[r2SCAN+rVV10] Rb₂HfTeS₂ (space group Cmcm, orthorhombic): mean electron effective mass = 0.70 electron masses
[r2SCAN+rVV10] Rb₃U₂PuTe₆ (space group C2/m, monoclinic): mean electron effective mass = 2.10 electron masses
[r2SCAN+U] BaSr2Fe2O6 (space group I4/mmm): mean electron effective mass = 1.10 electron masses
[r2SCAN+U] CsAlVF₆ (space group Imma, orthorhombic): mean electron effective mass = 0.50 electron masses
[r2SCAN] Rb₃KMo₂O₈ (space group P3̄m1, trigonal): mean electron effective mass = 4.50 electron masses
[r2SCAN+rVV10] Rb2ZnSnSe4 (space group I-42m): mean electron effective mass = 0.62 electron masses
[r2SCAN] Na₄SnSi₂Se₆ (space group C2, monoclinic): mean electron effective mass = 0.64 electron masses
[r2SCAN+U] MgFe2O5 (space group Cmcm): mean electron effective mass = 2.00 electron masses
[r2SCAN+rVV10] Y2AtCl2 (space group C2/m): mean electron effective mass = 1.60 electron masses
[r2SCAN] KSi (space group I4₁/acd, tetragonal): mean electron effective mass = 0.41 electron masses
[r2SCAN+rVV10] GdInCl₆ (space group C2, monoclinic): mean electron effective mass = 50.00 electron masses
[r2SCAN] SrPdUO₆ (space group P3̄1c, trigonal): mean electron effective mass = 7.70 electron masses
[r2SCAN+rVV10] LiInCl4 (space group C2/m): mean electron effective mass = 0.53 electron masses
[r2SCAN+U+rVV10] K₃Mn₂SnBr₉ (space group P3̄m1, trigonal): mean electron effective mass = 0.36 electron masses
[r2SCAN] Zn3Ga2Cr12S24 (space group I-4m2): mean electron effective mass = 0.49 electron masses
[r2SCAN+rVV10] C₂₈H₂₆Cu₂N₆S₄ (space group P1̄, triclinic): mean electron effective mass = 13.00 electron masses
[r2SCAN+rVV10] Ga₂Te₃ (space group I4₁md, tetragonal): mean electron effective mass = 0.40 electron masses [experiment: Ga2Te3 (α, cubic, F-43m): electron mass = 0.39 m_e]
[r2SCAN] MgAl₂O₄ (space group R3m, rhombohedral): mean electron effective mass = 0.50 electron masses
[r2SCAN+rVV10] K₃HBrCl (space group P2₁/m, monoclinic): mean electron effective mass = 0.93 electron masses
[r2SCAN+rVV10] Na₃LaS₃ (space group R3̄, rhombohedral): mean electron effective mass = 1.40 electron masses
[r2SCAN] KDyMo2O8 (space group Pbcn): mean electron effective mass = 3.80 electron masses
[r2SCAN+U+rVV10] AgFe2Br8 (space group C2/m): mean electron effective mass = 8.10 electron masses
[r2SCAN] Rb₄YPu₃O₁₂ (space group I4/mmm, tetragonal): mean electron effective mass = 13.00 electron masses
[r2SCAN+rVV10] K₂SrCdP₂ (space group Pmc2₁, orthorhombic): mean electron effective mass = 0.19 electron masses
[r2SCAN] NaTl2RhF6 (space group Fm-3m): mean electron effective mass = 1.20 electron masses
[r2SCAN+rVV10] C₄H₈ClCuOS (space group P2₁/c, monoclinic): mean electron effective mass = 2.80 electron masses
[r2SCAN+U] Ca₂MgMn₂O₈·2H₂O (space group P1̄, triclinic): mean electron effective mass = 3.90 electron masses
[r2SCAN] tarbuttite (Zn₂(PO₄)(OH)): mean electron effective mass = 0.43 electron masses
[r2SCAN+rVV10] Na₅NpTe₄ (space group Immm, orthorhombic): mean electron effective mass = 30.00 electron masses
[r2SCAN] Li3Pm2TmSe6 (space group C2/m): mean electron effective mass = 0.45 electron masses
[r2SCAN] NaTcF₅ (space group C2/c, monoclinic): mean electron effective mass = 1.70 electron masses
[r2SCAN+rVV10] C12H9AgN4O3 (space group P-1): mean electron effective mass = 10.00 electron masses